First-principles data

compound	space group	system	lab value	functional	result
Pu2Ni3Si	P6_3/mmc	-	-	r2SCAN	enthalpy of formation -0.51 eV per atom
LaFeB	P4/nmm	-	-	r2SCAN+rVV10	net magnetic moment μ 0.00 μB per atom
chalcopyrite silver gallium selenide(110)	-	-	-	HSE06, as a correction to r2SCAN+rVV10	HSE06 E_vac − E_VBM at the most stable surface 5.99 eV; HSE06 electron affinity 4.47 eV
Lu3As2Se	P-3m1	-	-	r2SCAN+rVV10	enthalpy of formation -1.81 eV per atom
Ta4GaB	P4/mcc	(100) surface	-	the study of adsorption in HSE06+D4 (starting from r2SCAN's structures)	energy change on hydrogen adsorption using the HSE06 hybrid functional with Grimme's D4 dispersion -1.22 eV
Ba5(BO3)3(CN)	C2221	-	-	r2SCAN+U, at the ground state's structure	estimated depth of the Ce³⁺ 5d level below the conduction band edge 0.90 eV
Sr2Pd3	P6_3/mmc	-	-	r2SCAN	enthalpy of formation -0.47 eV per atom
LiInO2	I41/amd	(100) surface	-	r2SCAN	surface formation energy 0.90 J m-2
Y5Ga2Sb	I4/mcm	-	-	r2SCAN	enthalpy of formation -0.77 eV per atom
ErCoC2	Amm2	-	-	r2SCAN	average volume per atom 11.6 Å³ per atom
VAu5	C2/m	-	-	r2SCAN	bulk modulus B_0 145 GPa
Sc3Te2Se2	C2/m	(001) surface	-	r2SCAN	surface formation energy 0.34 J m-2
SrBi2Te4	R-3m	-	-	HSE06+D3	average volume per atom 33.3 Å³ per atom
Th2Ni7	R-3m	-	-	r2SCAN	bulk modulus B_0 158 GPa
Ba2LaBiO6	P21/c	-	Ba2LaBiO6 (monoclinic double perovskite, C2/m): optical gap = 1.77 eV (powder, diffuse reflectance)	HSE06	theoretical minimum vertical gap between the valence and conduction bands 3.93 eV; theoretical electronic band gap E_g with SOC included 3.64 eV; volumetric mass density 7.07 g/cm^3; energy relative to competing phases -56 meV per atom
Sr2CuInO3S	P4/nmm	-	-	r2SCAN	net magnetic moment μ 0.00 μB per atom